[rev-vdW-DF2//r²SCAN+rVV10] bare Mo(110), reaction C6H5* + H2 → C6H6 + H* at a full inhibitor layer of C6H6 (bound by C6H6 → C6H5* + ½ H2; 2.6 per nm²), 1.54 nm² cell (remark: r2SCAN+rVV10 missed its lab check on layers' densities and losses): reaction energy before product desorption, relative to the separated reactants = -1.01 eV, ΔE_rxn (separated reactants → separated products) = 1.01 eV, net reaction energy with reactants and products at infinite separation and the surface annealed = 0.89 eV, byproduct desorption energy, E_des = 2.02 eV
[transition-state theory on rev-vdW-DF2//r²SCAN+rVV10] clean TiN(100), H2O adsorbed on a full inhibitor layer of butanal (bound by butanal → C4H7O* + ½ H2; 5.6 per nm²), 1.78 nm² cell, gas at 10 Pa (remark: r2SCAN+rVV10 missed its lab check on layers' densities and losses; includes a rearrangement of the surface): log10 of the equilibrium fractional coverage of the molecular (non-dissociated) precursor state at 250 °C, ignoring its reactions = -3.5
[RPBE//r²SCAN+rVV10] Ru(0001), with a full layer of H in fcc hollows, reaction MoF6 → MoF5* + F*, 1.01 nm² cell (remark: r2SCAN+rVV10 missed its lab check on barriers; a structure isn't fully relaxed; the saddle may be that of another motion): barrier height measured from the adsorbed state = 1.77 eV
[transition-state theory on HSE06-D3(BJ)//r²SCAN+rVV10] amorphous HfO2 with 6.7 OH per nm², reaction InCp → In* + C5H5* (InCp = (cyclopentadienyl)indium), 1.19 nm² cell, gas at 10 Pa (remark: r2SCAN+rVV10 missed its lab check on sticking probabilities; one patch of a glass that a learned potential made; the product can fall back, so it assumes a further step that takes 1 s; with estimated vibrations): log10 of the net rate per site in s⁻¹ at 150 °C, ignoring competing reactions = -6.2, log10 of the net rate per site in s⁻¹ at 250 °C, ignoring competing reactions = -7.5, log10 of the net rate per site in s⁻¹ at 350 °C, ignoring competing reactions = -8.4, log10 of the net rate per site in s⁻¹ at 450 °C, ignoring competing reactions = -9.0